Computed values

[r²SCAN] Ca6CuZn5 in Cmmm: spectral reflectance R(λ) at 450 nm = 50 %, spectral reflectance R(λ) at 550 nm = 46 %, spectral reflectance R(λ) at 633 nm = 49 %, spectral reflectance R(λ) at 650 nm = 57 %